PBEsol+SOC predicts that a sheet of PbAt2 (two layers, parallel, At over a deeper At) has an ionization potential of 5.1 eV.

r2SCAN+D3(BJ) predicts that an ultrathin sheet of Sb2SSe2 (double layer, interlayer rotation 180°, Se–Se eclipsed across the interface) has an ionization potential of 5.4 eV.